Simulation summary

At the DFT-PBEsol level, RbKRhF6 (F-43m, #216) shows a lattice parameter a of 8.392 Å.